{"compound": "Sr2HfSnO6", "space_group": "I4/m", "method": "SevenNet-l3i5+D3(BJ) (machine-learned potential)", "volume [Å³ per atom]": 13.6}
{"compound": "CuPt-ordered In₀.₅Ga₀.₅P", "system": "under 1.5 GPa", "method": "PET-OMat-S+D3(BJ) (machine-learned potential)", "volume [Å³ per atom]": 22.4}